According to the study of doping limits (r2SCAN, against HSE06's band edges), Ag2CdSnTe4 (I-42m) has an n-type doping limit below the CBM of 0.05 eV and a p-type doping limit above the VBM of 0.02 eV. According to the study of doping limits (r2SCAN+rVV10, against HSE06's band edges), orthorhombic SrIBr (Pnma) has an n-type doping limit below the CBM of -0.36 eV. According to the study of doping limits (r2SCAN, against HSE06's band edges), CuBe2GaTe4 (I-42m) has an n-type doping limit below the CBM of 0.74 eV and a p-type doping limit above the VBM of 0.01 eV. At the the study of doping limits (r2SCAN, against HSE06's band edges) level, triclinic Ga3ZnON3 (P1) shows an n-type doping limit below the CBM of 0.12 eV and a p-type doping limit above the VBM of 2.17 eV.